{"compound": "reaction cyclo[CCCHCHCH]* → CCHCHCHC* on Al/Cu-terminated θ-CuAl2(101)", "method": "optB88-vdW//rev-vdW-DF2", "remark": "not checked against measurements", "reaction energy (each species adsorbed separately) [eV]": 0.71}
{"compound": "reaction Ta((CH3)3CN)(N(CH3)2)2(NH2)* → Ta((CH3)3CN)(N(CH3)2)(NH2)* + N(CH3)2* on N-terminated ε-TaN(10-11)", "method": "rev-vdW-DF2", "remark": "this method puts whole depositions too far uphill", "reaction energy (each species adsorbed separately) [eV]": -0.91}
{"compound": "reaction Al(EtCp)I2* → AlI2* + (EtCp)* on Al-terminated Ni2Al3(10-11)", "method": "r2SCAN+rVV10//rev-vdW-DF2", "remark": "this method puts whole depositions too far uphill; an adsorbate's ring lies on the surface, and has nearly left its metal", "reaction energy (each species adsorbed separately) [eV]": -0.15}
{"compound": "β-Si3N4(0001) substrate with reactive-site densities of 6.0 NH2/nm² and 6.0 NH/nm²", "system": "reaction N-SiHCl2* + NH2 → N-SiCl2(NH2)* + H (ligand's substitution by a radical; following N-H* + SiHCl3 → N-SiHCl2* + HCl; the grafted Si is bonded to one NH of the surface), 1.50 nm² cell", "method": "ωB97M-V//r2SCAN+rVV10", "remark": "not checked against measurements", "reaction energy (from the separated reactants to the separated products) [eV]": -0.88}